Crystal; Symmetry; Method; G-modulus [GPa]; Tensile modulus [GPa]; Negative ratio of transverse to axial strain; Theoretical density [g/cm³]; B [GPa]; Universal anisotropy index A^U
monoclinic MgMnO₂; #11; r2SCAN+U; 94.0; 236; 0.26; 4.55; 162; 0.17